Calculations on Bi substituting for Ag in alpha′-Ag3In (space group Pm-3m) (1 in 24) with DFT (LDA) (remark: doubtful) yield a near-Fermi-level density of states (DOS, window half-width ≈ 0.4 eV) of 0.308 states/eV per atom.

Calculations on HfCo4As2(100) surface (space group P4_2/mnm, No. 136) (7.0-Å-thick slab) with PET-OMat-S (machine-learned potential) yield a γ_surf of 1.73 J m-2.

Calculations on zinc-site cadmium in MgAgZn (space group P-6m2, No. 187) (1 out of 12) with BEEF-vdW (remark: doubtful: it includes the strain energy of another functional's geometry) yield a ΔE_sub of 0.17 eV.

With DFT-PBEsol, we obtain for YGaAl2 (space group P4/mmm, No. 123) a cell volume per atom of 18.7 A^3/atom.

With DFT (LDA), we obtain for Pb2Sn4S3Se3(10-10) surface (space group P-3m1, No. 164) (3.6-Å-thick slab) (remark: doubtful: it includes the strain energy of another functional's geometry) a γ_surf of 0.59 J m-2.

With HSEsol, we obtain for the (100) surface of TiV5 (space group Cmmm) (8.6 Å film) a calculated band-gap energy of 0.00 eV.

With PET-OMat-S (machine-learned potential), we obtain for BaSrHfS4 (space group Cmmm, No. 65) an E_f of -1.88 eV/atom.

Calculations on a neutral silicon vacancy (next to 3 Si) in Sn3Si4C3 (space group Cm, No. 8) (periodic cell with 30 atoms) with DFT-HSE06 yield a near-Fermi-level density of states (DOS, window half-width ≈ 0.4 eV) of 0.162 states/eV per atom.